DFT results

Task: estimate the PBEsol result for the point defect Zn_{Mg} in MgSc2In (space group Fm-3m) (1 in 8).
Answer: energy of substitution -0.5 eV